{"compound": "Zr(HPO₃)₂ (zirconium phosphite)", "space_group": "P-3m1", "method": "r²SCAN+rVV10", "field gradient Vzz (Zr) [×10²¹ V/m²]": 3.39, "field gradient's asymmetry (Zr)": 0.00, "quadrupole coupling size (Zr) [MHz]": 14.4, "highest NQR line (Zr) [MHz]": 4.33, "field gradient Vzz (H) [×10²¹ V/m²]": 1.73, "field gradient's asymmetry (H)": 0.00}
{"compound": "ZrI₅", "space_group": "P-1", "method": "r²SCAN+rVV10", "field gradient Vzz (Zr) [×10²¹ V/m²]": -6.95, "field gradient's asymmetry (Zr)": 0.97, "quadrupole coupling size (Zr) [MHz]": 29.6, "highest NQR line (Zr) [MHz]": 7.85}
{"compound": "C₁₆H₁₀ClNO₂", "space_group": "P-1", "method": "r²SCAN+rVV10", "mean Bader basin volume (C) [Å³]": 10.1, "mean Bader basin volume (H) [Å³]": 6.1, "mean Bader basin volume (O) [Å³]": 18.0, "mean Bader basin volume (N) [Å³]": 13.1, "mean Bader basin volume (Cl) [Å³]": 28.5}
{"compound": "HgTl₂Br₄", "space_group": "C2/m", "method": "r²SCAN+rVV10", "volume [Å³/atom]": 32.2}